First-principles data

transition-state theory on HSE06-D3(BJ)//r2SCAN+rVV10 run on amorphous Si3N4 surface terminated with 4.3 NH2 and 4.3 NH per nm², etch step (*N)3Si(NH2) + HF(g) + NH3(g) → (*N)3SiF + NH3(g) + NH3(g) (HF replacing NH2, with NH3 as the proton's relay), Si site with initial Si-N bond lengths of 1.73, 1.73, 1.79 and 1.79 Å, cleavage of the 1.73 Å bond, 1.16 nm² surface cell (remark: r2SCAN+rVV10 missed its lab check on barriers; a proton is already shared or passed in the adsorbed state; its edge-sharing tetrahedra may be unusually reactive; one patch of a glass that a learned potential made; one site of one small amorphous model; the surface is metastable, as it has a lower form) finished: log10 of the forward rate constant (s⁻¹) at 25 °C, starting from the adsorbed reactant = -8.3, log10 of the forward rate constant (s⁻¹) at 250 °C, starting from the adsorbed reactant = 0.8, log10 of the forward rate constant (s⁻¹) at 600 °C, starting from the adsorbed reactant = 5.7
transition-state theory on RPBE//r2SCAN+rVV10 run on α-cristobalite SiO2(101) surface with 4.9 NH2/nm², reaction N-H* + BCl3 → N-BCl2* + HCl (first ligand exchange), simulation box cross-sectional area: 1.63 nm2 (remark: r2SCAN+rVV10 missed its lab check on barriers; the surface is metastable, as it has a lower form) finished: log_10 k(100 °C) for barrier crossing by the adsorbed reactant (k in s⁻¹) = 5.3, log_10 k(200 °C) for barrier crossing by the adsorbed reactant (k in s⁻¹) = 6.9, log_10 k(300 °C) for barrier crossing by the adsorbed reactant (k in s⁻¹) = 8.0, log_10 k(400 °C) for barrier crossing by the adsorbed reactant (k in s⁻¹) = 8.7
transition-state theory on RPBE//r2SCAN+rVV10 run on clean Ir(111), reaction MoCl5 → MoCl4* + Cl* (dissociative adsorption), slab model with a 1.02 nm² lateral cell (remark: r2SCAN+rVV10 missed its lab check on barriers) finished: base-10 logarithm of the rate constant (s⁻¹) at 100 °C, with the adsorbed state as the initial state = 10.9, base-10 logarithm of the rate constant (s⁻¹) at 200 °C, with the adsorbed state as the initial state = 11.3, base-10 logarithm of the rate constant (s⁻¹) at 300 °C, with the adsorbed state as the initial state = 11.6, base-10 logarithm of the rate constant (s⁻¹) at 400 °C, with the adsorbed state as the initial state = 11.8
transition-state theory on HSE06-D3(BJ)//r2SCAN+rVV10 run on otherwise H-covered 3C-SiC(001)-2×1, reaction PH2* → PH* + H* (decomposition of an adsorbed fragment; the group's H moves to a surface Si atom that is bonded to its site) at the two atoms of one dimer (Si-PH2 and bare Si), 1.52 nm² cell (remark: r2SCAN+rVV10 missed its lab check on barriers; the reference surface relaxed to a lower form) finished: log10 of the rate constant in s⁻¹ at 1100 °C = 9.5, log10 of the rate constant in s⁻¹ at 1350 °C = 10.0, log10 of the rate constant in s⁻¹ at 1600 °C = 10.5
transition-state theory on HSE06-D3(BJ)//r2SCAN+rVV10 run on otherwise H-terminated Ge(001)-(2×1), reaction AsCl3(g) → AsCl2* + Cl* (dissociative adsorption) at the two atoms of one dimer (bare Ge and bare Ge), slab model with a 2.56 nm² lateral cell (remark: r2SCAN+rVV10 missed its lab check on barriers; a barrierless path may exist) finished: base-10 logarithm of the rate constant (s⁻¹) at 300 °C, with the adsorbed state as the initial state = 11.6, base-10 logarithm of the rate constant (s⁻¹) at 400 °C, with the adsorbed state as the initial state = 11.7, base-10 logarithm of the rate constant (s⁻¹) at 500 °C, with the adsorbed state as the initial state = 11.8
transition-state theory on HSE06-D3(BJ)//r2SCAN+rVV10 with a ωB97M-V cluster correction run on slab of Si(110) whose top-layer atoms are each capped with one H, etch step (*Si)SiCl3 → *SiCl + SiCl2(g) (SiCl2 leaving; once the site has reacted with 2 HCl), simulation box with 1.25 nm² in-plane area (remark: r2SCAN+rVV10 missed its lab check on barriers; a higher saddle may lie on the way; a lower path may exist; other bonds change too) finished: log10(k/s⁻¹) for barrier crossing at 25 °C = 2.0, log10(k/s⁻¹) for barrier crossing at 250 °C = 6.6, log10(k/s⁻¹) for barrier crossing at 600 °C = 9.1
transition-state theory on HSE06-D3(BJ)//r2SCAN+rVV10 run on amorphous InGaZnO4 with 6.9 OH per nm², reaction O-H* + O-Ta(NtBu)(NEt2)2* → (O)2Ta(NtBu)(NEt2)* + HNEt2 (later ligand exchange; following O-H* + Ta(NtBu)(NEt2)3 → O-Ta(NtBu)(NEt2)2* + HNEt2; the grafted Ta is bonded to two O of the surface), 1.16 nm² cell (remark: r2SCAN+rVV10 missed its lab check on barriers; a higher saddle may lie on the way; a lower path may exist; one patch of a glass that a learned potential made; the products lie above the transition state) finished: log10 of the rate constant in s⁻¹ at 100 °C = 0.1, log10 of the rate constant in s⁻¹ at 200 °C = 2.7, log10 of the rate constant in s⁻¹ at 300 °C = 4.3, log10 of the rate constant in s⁻¹ at 400 °C = 5.5
transition-state theory on RPBE//r2SCAN+rVV10 run on otherwise clean Si0.5Ge0.5(001)-2×1, strained to the lattice of Si (−2.0%), reaction GaCH3* → Ga* + CH3* (decomposition of an adsorbed fragment; the group's CH3 moves to a surface Ge atom that is two bonds from its site) bridging the two atoms of one dimer (Si and Si), 2.36 nm² cell (remark: r2SCAN+rVV10 missed its lab check on barriers; one random arrangement of the alloy; the surface rearranged as it relaxed) finished: log10 kIS→TS (k in s⁻¹, IS = start of the path) at 400 °C = 5.0, log10 kIS→TS (k in s⁻¹, IS = start of the path) at 600 °C = 6.7, log10 kIS→TS (k in s⁻¹, IS = start of the path) at 800 °C = 7.8, log10 kIS→TS (k in s⁻¹, IS = start of the path) at 1000 °C = 8.5